Computed values

When an O atom (bonded to 1 In and 2 Ga at 1.81 to 2.18 Å) in amorphous In-Ga oxide (In:Ga = 1:2) (defect-free, quenched sample 2) is calculated with LAK on r2SCAN geometries (remark: such values missed their lab check; a learned potential made the glass), the electric quadrupole coupling constant C_Q of the O-17 nucleus is 5.47 MHz.

When an O atom (bonded to 2 In and 2 Zn; to 3 In and 2 Zn without the defect; 2.70 Å from the defect) at an O vacancy holding two H (charge 0; as two H on metals; the missing O was bonded to 3 In and 1 Zn; nearest metals In at 2.0 Å, In at 2.5 Å, Zn at 2.5 Å, In at 2.7 Å and In at 2.8 Å) in amorphous oxide with a metal composition of In:Ga:Zn = 5:1:3 is calculated with r2SCAN (remark: such values missed their lab check; a learned potential made the glass; includes a lasting rearrangement of the glass; the sign means little, as η is near 1), the electric quadrupole coupling constant C_Q of the O-17 nucleus is 2.55 MHz and the quadrupolar asymmetry parameter η_Q is 0.92.

We ran LAK on r2SCAN geometries on an O atom (bonded to 1 In and 2 Zn; 3.61 Å from the defect) at interstitial H (charge +1; as a hydroxyl; nearest metals Ga at 2.4 Å, Zn at 2.5 Å, In at 2.5 Å, Zn at 2.7 Å and In at 2.7 Å) in amorphous In-Ga-Zn oxide (In:Ga:Zn = 4:2:3) (remark: such values missed their lab check; a learned potential made the glass) and found that its electric quadrupole coupling constant C_Q of the O-17 nucleus is 3.92 MHz.

When an O atom (bonded to 3 Ga at 1.86 to 1.88 Å) in amorphous InGaZnO4 (cooled at 3 K/ps) (defect-free, quenched sample 3) is calculated with r2SCAN with semicore states (remark: such values missed their lab check; a learned potential made the glass), the electric quadrupole coupling constant C_Q of the O-17 nucleus is 6.38 MHz.